DFT results

1. Ti substituting for Al at the Σ5 (310)[001] symmetric tilt grain boundary in CsCl-type RhAl, one solute atom per 0.84 nm²: DFT-r2SCAN (remark: not checked against measurements) E_seg at the most stable segregation site, relative to a substitutional site in bulk RhAl (negative if bound) -0.39 eV